Calculated properties

## Sn₂OClF (Cmme)
DFT-r2SCAN results
m_e* along b: 0.32 mₑ
electron effective mass along [100]: 0.38 mₑ
electron effective mass along c: 0.41 mₑ

## CaAg2Ga3 (P6/mmm)
DFT-r2SCAN results
abs. cross section per particle volume (small sphere in water, 400–700 nm): 17 μm²/μm³
abs. cross section per particle volume (small sphere in water, 700–1350 nm): 3.2 μm²/μm³

## CuFe2(PO4)3 (R-3c)
r²SCAN+U results
separation of the two highest valence bands in the VBM spin channel: 0.00 eV

## V2Ni3Ru3 (Pmmm)
DFT-r2SCAN results
average Bader charge of V: 1.18 e
average Bader charge of Ni: -0.29 e
average Bader charge of Ru: -0.50 e

## kesterite Ag₂ZnGeSe₄
DFT-r2SCAN results
valence-band hole effective mass within the ab plane: 0.83 mₑ
m_h* (∥ c): 0.38 mₑ

## Li₃GaSiO₅ (Pna2₁)
DFT-r2SCAN results
elastic constant C44: 57.9 GPa
elastic constant C55: 51.9 GPa
elastic constant C66: 49.7 GPa

## Ba3SiI2 (Fddd)
r²SCAN+rVV10 results
dE_g/dP: -86.0 meV/GPa
calculated dE_g/d ln V: 1.92 eV
calculated V(∂E_g^dir/∂V): 1.79 eV
inverse volume compressibility: 22.3 GPa

## SrAu3Ge (I4mm)
DFT-r2SCAN results
strontium 4d density of states at the Fermi energy per eV per strontium atom: 0.37
gold 5d density of states at the Fermi energy per eV per gold atom: 0.10
germanium 4s density of states at the Fermi energy per eV per germanium atom: 0.082
germanium 4p density of states at the Fermi energy per eV per germanium atom: 0.64

## Zr2CBi (R-3m)
DFT-r2SCAN results
Bader volume averaged over Zr sites: 14.5 Å³
Bader volume averaged over C sites: 15.7 Å³
Bader volume averaged over Bi sites: 31.4 Å³

## C₁₂H₉ClN₄Pt (C2/c)
r²SCAN+rVV10 shifted to the HSE06 gap results
RI (long-wavelength limit): 1.97
high-frequency dielectric constant: 3.87
n(589 nm): 2.06
Δn (long-wavelength limit): 0.537
birefringence at 589 nm: 0.642
V_d: 13

## Y₄Zr₃O₁₂ (P1)
DFT-r2SCAN results
dE_g/dP: 7.2 meV/GPa
calculated dE_g/d ln V: -1.26 eV
calculated V(∂E_g^dir/∂V): -2.87 eV
inverse volume compressibility: 174 GPa

## ScMgRh4In2 (P4/mmm)
DFT-r2SCAN results
zz component of the Sc electric-field-gradient tensor in its principal axis system: -0.14 ×10²¹ V/m²
(V_xx − V_yy)/V_zz at the Sc site: 0.00
absolute value of the nuclear quadrupole coupling constant of scandium: 0.738 MHz
maximum scandium nuclear quadrupole resonance (NQR) frequency: 0.158 MHz
zz component of the Mg electric-field-gradient tensor in its principal axis system: 0.02 ×10²¹ V/m²
zz component of the Rh electric-field-gradient tensor in its principal axis system: -1.68 ×10²¹ V/m²

## HfPd₅Cu₂ (I4/mmm)
DFT-r2SCAN results
maximum ρλ over the transport axes: 42.0 ×10⁻¹⁶ Ω m²

## Pt3AuO6 (Cmmm)
DFT-r2SCAN results
interband ε_2 at 3 eV: 11
interband ε_2 at 5 eV: 5.3

## Pb₃(B₃O₇)(NO₃) (Pnma)
DFT-r2SCAN results
number of 6s electrons per lead atom in filled states: 1.8
mean energy of the filled lead 6s states measured from the valence band edge: -5.24 eV
number of 6p electrons per lead atom in filled states: 1.0
mean energy of the filled lead 6p states measured from the valence band edge: -2.54 eV
number of 2p electrons per boron atom in filled states: 1.1
mean energy of the filled boron 2p states measured from the valence band edge: -5.15 eV

## CaLaPtAu (Amm2)
DFT-r2SCAN results
elastic constant C44: 20.5 GPa
elastic constant C55: 30.1 GPa
elastic constant C66: 29.2 GPa

## LaPt₅Sn₂ (Immm)
DFT-r2SCAN results
mean atomic volume: 20.0 Å³ per atom

## K3PaGe2Te6 (C2/m)
DFT-r2SCAN results
non-SOC r2SCAN band gap: 1.18 eV

## AuTaS3 (Pnma)
DFT-r2SCAN results
calculated direct gap E_g,dir with spin-orbit coupling included: 0.45 eV

## Yb₂RhRuO₆ (C2/m)
DFT-r2SCAN results
magnetic moment per atom: 0.30 μ_B/atom

## La₆Mg₅Bi (Cmmm)
DFT-r2SCAN results
Re(ε) at 633 nm: -6.7
ε″(633 nm): 20

## KCa₂Cd₂Sb₃ (Pnma)
DFT-HSE06 results
calculated band gap E_g: 0.55 eV

## ThCo₂GeC (Cmcm)
DFT-r2SCAN results
Co spin moment magnitude (with SOC): 0.82 Bohr magnetons

## jeppeite (K2Ti6O13) (C2/m)
DFT-r2SCAN results
K_0: 128 GPa